Simulation summary

| Crystal | Symmetry | Case | measured | Functional | Remark | Result |
|---|---|---|---|---|---|---|
| CsMgAuTe2 | Cmme | - | - | r2SCAN | - | formation energy -0.9 eV/atom |
| Au3 Pt1 | P-6m2, no. 187 | - | - | PBEsol | - | density of states within about 0.2 eV of the Fermi level 0.367 states/eV per atom; mean Fermi velocity 9.134 10⁵ m/s; Drude plasma energy (mean over directions) 7.186 eV; Drude plasma energy (in the basal plane) 7.490 eV; Drude plasma energy (along c) 6.535 eV; resistivity times mean free path, ρλ (mean over directions) 9.040 10⁻¹⁶ Ω m² |
| Al1 As3 Ga2 | I-4m2, no. 119 | - | - | r2SCAN | doubtful: two programs disagree under PBEsol | lattice thermal conductivity along the c axis at 300 K 29.89 W/(m K) |
| CuPtAg4 | C2/m | - | - | HISS | - | theoretical band gap 0.0 eV |
| Ge1 Rh2 Sb1 | Pmc2_1, no. 26 | - | - | HSE06 | - | theoretical band gap 0.0 eV |
| Au1 Ti5 | Cmmm, no. 65 | - | - | PBEsol | without LO-TO splitting | highest zone-center phonon 271 cm-1 |
| LiBa4CuC2O10 | I-42m | - | - | r2SCAN | - | volume 14 Å³/atom |
| Cu2 In4 Ni1 | I4/mmm, no. 139 | - | - | r2SCAN | - | volume 18 Å³/atom |
| Ag2 Hg1 S3 Se1 Sn1 | Cm, no. 8 | - | - | HSE06 | - | formation energy -0.3 eV/atom |
| Pd2 W1 | Immm, no. 71 | - | - | r2SCAN | - | lowest optical phonon at the zone centre (negative if imaginary) 116.0 cm⁻¹ |
| ordered Ba0.2Sr0.8O | C2/m, no. 12 | - | - | r2SCAN | - | lattice constant a 12.30 Å; lattice constant b 3.698 Å; lattice constant c 9.095 Å; density 5.243 g/cm³; mean distance to the nearest neighbour 2.554 Å; β of the conventional cell 119.6 ° |
| Mg2 Se4 Sn1 | I-42m, no. 121 | on the lattice of Mg2GeSe4 | - | PBEsol | - | theoretical smallest direct gap 1.543 eV |
| Bi3 In4 Sb1 | P-43m, no. 215 | - | - | PBEsol | without LO-TO splitting | highest zone-center phonon 158 cm-1 |
| Al3 As1 In1 Sb3 | Cm, no. 8 | - | - | r2SCAN+D3(BJ) | - | formation energy -0.3 eV/atom |
| Mg3GeN | Pm-3m | - | - | AM05 | - | density of states within about 0.2 eV of the Fermi level 0.564 states/eV per atom |
| Ag2 Sb1 | Fm-3m, no. 225 | - | - | LDA | - | density of states within about 0.2 eV of the Fermi level 0.358 states/eV per atom; mean Fermi velocity 9.624 10⁵ m/s; shear modulus (Hill average) 5.27 GPa; Young's modulus (Hill average) 15.51 GPa; elastic constant C11 91.88 GPa; elastic constant C12 85.20 GPa |
| Bi1 K2 S3 Se1 Y1 | Pm, no. 6 | - | - | HSE06 | - | theoretical smallest direct gap 2.886 eV |
| Hf2RuPd | Fm-3m | - | - | MS2 | - | density of states within about 0.2 eV of the Fermi level 0.725 states/eV per atom; mean Fermi velocity 4.641 10⁵ m/s |
| Ga1 Ir2 Ti1 | I4/mmm, no. 139 | - | - | MACE-MPA-0 (machine-learned potential) | - | elastic constant C44 92.54 GPa; Poisson's ratio (Hill average) 0.327; longitudinal speed of sound in a polycrystal 5.072 km/s; transverse speed of sound in a polycrystal 2.573 km/s; elastic Debye temperature 351.7 K |
| As1 P3 | R3, no. 146 | - | - | r2SCAN | - | theoretical smallest direct gap 1.673 eV |
| Au1 C4 Cu1 Rb2 | Pmmm, no. 47 | - | - | WC | - | formation energy 0.4 eV/atom |
| B1 Ba2 Cl1 N2 | R-3m, no. 166 | - | - | LDA | - | theoretical smallest direct gap 2.698 eV |
| Ge1 Na2 Pb1 Se2 Te2 | Fmm2, no. 42 | - | - | r2SCAN | - | mean electronic relative permittivity 8.788; long-wavelength refractive index (mean over directions) 2.965 |
| ZrS3 | P21/m | +1.5% uniaxial strain along [010] | unstrained ZrS3 (monoclinic, P21/m): optical gap = 2.17 eV (single crystal, optical transmission) | r2SCAN+D3(BJ) | - | theoretical band gap 1.6 eV |
| sinoite (disilicon dinitride oxide) | - | -0.5% uniaxial strain along [001] | - | r2SCAN | - | lowest optical phonon at the zone centre (negative if imaginary) 187.8 cm⁻¹; mean lattice thermal conductivity at 300 K 93.40 W/(m K); mean lattice thermal conductivity at 300 K with a single isotope of each element 95.04 W/(m K) |
| Ir1 Ni1 Pt1 Si3 | R3m, no. 160 | - | - | optB88-vdW | - | theoretical band gap 0.0 eV |
| B2 La1 N1 Rh2 | I4/mmm, no. 139 | - | - | r2SCAN | - | lowest optical phonon at the zone centre (negative if imaginary) 113.5 cm⁻¹ |
| Ba1 Nb1 O6 Ta1 | Cm, no. 8 | +1.5% uniaxial strain along [001], other dimensions held | - | r2SCAN | - | static dielectric constant 15 |
| Ge1 Hf2 Si1 Ta2 | P4mm, no. 99 | - | - | PBEsol | without LO-TO splitting | highest zone-center phonon 382 cm-1 |
| ordered In1.5Al0.5P | Ibam, no. 72 | on the lattice of Na3AlP2 | - | PBEsol | - | density of states within about 0.4 eV of the Fermi level 0.406 states/eV per atom |
| Fe1 Hf2 Mn3 | R-3m, no. 166 | -1% uniaxial strain along [0001] | - | OFR2 | - | density of states within about 0.2 eV of the Fermi level 0.801 states/eV per atom; spin polarisation near the Fermi level 31.11 %; largest spin moment on one atom 1.663 μB |
| As1 In4 N2 P1 | I-42m, no. 121 | - | - | HSE06 | - | lowest optical phonon at the zone centre (negative if imaginary) 83.66 cm⁻¹ |